Computed values

ScMgCuAsP (space group P3m1)
functional: r2SCAN
net moment: 0.00 μB per atom

Pb2BiO2 (space group #14)
functional: rev-vdW-DF2
net moment: 0.00 μB per atom

SrHg2In2 (space group #139)
functional: r2SCAN
net moment: 0.00 μB per atom

Os4AlSi3 (space group Im-3m)
functional: r2SCAN
net moment: 0.00 μB per atom

Y4HgCl12 (space group #12)
functional: r²SCAN+rVV10
net moment: 0.00 μB per atom

germanium telluride (space group #26)
functional: r²SCAN+rVV10
net moment: 0.00 μB per atom

Ir3Pd3Pt4H2 (space group #115)
functional: PBEsol
net moment: 0.00 μB per atom

Ca3GeTe4 (space group #160)
functional: rev-vdW-DF2
net moment: 0.00 μB per atom